transition-state theory on rev-vdW-DF2//r²SCAN+rVV10 gives the reaction O-GeMe3* + O3 → O-GeMe2(OOOMe)* (oxidant's insertion; following O-H* + GeMe4 → O-GeMe3* + CH4; the grafted Ge is bonded to one O of the surface) on hydroxylated α-cristobalite SiO2(101) with 4.9 single silanols per nm² (in-plane supercell area 1.63 nm²) (remark: not checked against measurements; one determinant describes ozone poorly) a log10 of the reaction rate per free site in s⁻¹ from the gas at 1 Torr and 100 °C of -8.7, a log10 of the reaction rate per free site in s⁻¹ from the gas at 1 Torr and 200 °C of -6.5, a log10 of the reaction rate per free site in s⁻¹ from the gas at 1 Torr and 300 °C of -5.1, a log10 of the reaction rate per free site in s⁻¹ from the gas at 1 Torr and 400 °C of -4.0, a base-10 logarithm of the rate constant (s⁻¹) at 100 °C, with the adsorbed state as the initial state of -1.5 and a base-10 logarithm of the rate constant (s⁻¹) at 200 °C, with the adsorbed state as the initial state of 1.2.
transition-state theory on rev-vdW-DF2//r²SCAN+rVV10 gives the reaction H2S(g) → SH* + H* (dissociative adsorption) at neighbouring atoms of two dimers in one row (bare Ge and bare Ge) on bare Ge(001)-2×1 surface (in-plane supercell area 2.56 nm²) (remark: r2SCAN+rVV10 missed its lab check on barriers) a log10 of the reaction rate per free site in s⁻¹ from the gas at 1 Torr and 500 °C of 4.6, a base-10 logarithm of the rate constant (s⁻¹) at 300 °C, with the adsorbed state as the initial state of 10.5, a base-10 logarithm of the rate constant (s⁻¹) at 400 °C, with the adsorbed state as the initial state of 10.7 and a base-10 logarithm of the rate constant (s⁻¹) at 500 °C, with the adsorbed state as the initial state of 10.9.
transition-state theory on HSE06-D3(BJ)//r²SCAN+rVV10 predicts that the reaction N-H* + ZnMe2 → N-ZnMe* + CH4 (first ligand exchange) on β-Si3N4(0001) with 6.0 NH2 and 6.0 NH per nm² (1.50 nm² cell) (remark: r2SCAN+rVV10 missed its lab check on barriers) has a log10 of the reaction rate per free site (s⁻¹) from the gas phase at 1 Torr and 100 °C of -8.0, a log10 of the reaction rate per free site (s⁻¹) from the gas phase at 1 Torr and 200 °C of -6.1, a log10 of the reaction rate per free site (s⁻¹) from the gas phase at 1 Torr and 300 °C of -4.8, a log10 of the reaction rate per free site (s⁻¹) from the gas phase at 1 Torr and 400 °C of -3.9, a log_10 k(100 °C) for barrier crossing by the adsorbed reactant (k in s⁻¹) of -4.7 and a log_10 k(200 °C) for barrier crossing by the adsorbed reactant (k in s⁻¹) of -1.1.